First-principles data

* NbP2 (111) surface [C2/m]: r2SCAN vacuum work function 4.7 eV
* YTiSi (001) surface [P4/nmm]: r²SCAN+rVV10 vacuum work function 2.9 eV
* Ta5GaSn2 (100) surface [I4/mcm]: r2SCAN vacuum work function 3.8 eV
* Sc2TcAl (111) surface [Fm-3m]: r2SCAN vacuum work function 3.4 eV
* YTh2Sn2S3 [I4/mmm], (112) surface: r²SCAN+rVV10 vacuum work function 3.1 eV
* WGe2 (103) surface [I4/mmm]: r2SCAN vacuum work function 4.5 eV
* TaWSi4 (103) surface [P4/mmm]: r2SCAN vacuum work function 4.4 eV
* CaZn2In2 [I4/mmm], (110) surface: r2SCAN vacuum work function 3.7 eV